First-principles data

Calculations on YbCu3Fe4O12 [Im-3] with r2SCAN+U yield an average Bader volume per Yb atom of 12.1 Å3, an average Bader volume per Cu atom of 9.1 Å3, an average Bader volume per Fe atom of 7.2 Å3 and an average Bader volume per O atom of 10.9 Å3. Calculations on monoclinic Bi₂Te₃ [C2/m] with r2SCAN+rVV10 yield a d_NN(Bi–Te) of 2.92 Å. With DFT-r2SCAN, we obtain for Y2Cu5Ga5 [Pmmm] a CIE L* of 79, a CIELAB a* of 4, a CIELAB b* of 3 and a C*_ab of 5. Calculations on tetragonal Fe₂Al [I4/mmm] with DFT-r2SCAN yield a fractional change in magnetic moment per fractional change in volume of 0.63 and a bulk modulus −V(∂P/∂V) of 150 GPa.